[DFT (PBEsol)] Ga1 Hf2 Zn1 in No. 38: formation enthalpy = -0.38 eV per atom
[DFT (PBEsol)] Ag1 Cl6 Na2 Y1 in No. 146, lattice parameters set to KNa2YCl6 values: low-frequency dielectric constant = 7.5